Simulation summary

Calculations on an In atom (bonded to 7 O; 3.93 Å from the defect) at interstitial H (charge -1; as H on metal; nearest metals In at 1.9 Å, In at 1.9 Å, In at 3.1 Å, In at 3.3 Å and Zn at 3.4 Å) in amorphous In-Zn oxide (In:Zn = 5:1) with DFT-r2SCAN (remark: such values missed their lab check, which had only other elements; a learned potential made the glass; usually not the lowest form at this charge) yield a ¹¹⁵In nuclear quadrupole coupling constant (C_Q) of -283 MHz and an EFG asymmetry parameter η of 0.21.
With LAK on r2SCAN geometries, we obtain for an In atom (bonded to 5 O and 1 H; to 6 O without the defect; 2.05 Å from the defect) at interstitial H (charge -1; as H on metal; nearest metals In at 1.8 Å, In at 2.0 Å, In at 2.1 Å, Ga at 3.2 Å and In at 3.5 Å) in a-In-Ga-O (cation ratio In:Ga = 2:1) (remark: such values missed their lab check, which had only other elements; a learned potential made the glass; usually not the lowest form at this charge) a ¹¹⁵In nuclear quadrupole coupling constant (C_Q) of 315 MHz.
With r2SCAN with semicore states, we obtain for an In atom (bonded to 6 O at 2.12 to 2.30 Å) (the higher in coupling of 2 such) in a-In-Zn-O (cation ratio In:Zn = 2:1) (defect-free quenched configuration #8) (remark: such values missed their lab check, which had only other elements; a learned potential made the glass) a ¹¹⁵In nuclear quadrupole coupling constant (C_Q) of 206 MHz.